First-principles data

rev-vdW-DF2 gives a sheet of MoTe2 (P21/m) (2 layers) an electronic density of states near the Fermi level (within about 0.2 eV) of 0.320 states/eV per atom.